r²SCAN with spin-orbit coupling, by independent particles and with the shift to HSE06's gap gives monoclinic Ag2Mo2O7 [P2_1/c, No. 14] (gap: HSE06, wavelength: 589, thickness: 500) a polarization-dependent absorption edge shift including spin-orbit effects of 0.04 eV, an absorption coefficient at 589 nm with SOC of 0.00 per μm, a maximum theoretical photovoltaic efficiency of a 500 nm thick absorber layer including spin-orbit coupling of 2.8 %, an ε_∞ (IPA+SOC) of 5.52 and an Abbe number including spin–orbit coupling of 11.6.